DFT results

At the PBEsol level, BaLaCu2Sb2 (P-3m1) shows a volume of 25.9 Å³/atom. At the r2SCAN level, VTi2SiC4 (P3m1) (at the lattice parameters of WTi2SiC4) (remark: without LO-TO splitting) shows a top optical phonon of 745 cm-1. At the r2SCAN level, YAgCuIn (F-43m) shows an energy of formation of -0.37 eV/atom. At the mBEEF level, HfFeCoGa (F-43m) shows an energy of formation of -0.48 eV/atom.